First-principles data

The (10-10) surface of Ca-Mg-Cu compound CaMgCu [P-62m] (13.0 Å film) was studied in r²SCAN+D3(BJ)-ATM, where its surface energy per unit area equals 0.98 J/m^2. Within HSE12s, the (001) surface of Fe-Pt compound FePt2 [I4/mmm] (11.3 Å film) (remark: doubtful: it includes the strain energy of another functional's geometry) is found to have a surface energy per unit area of 1.35 J/m^2.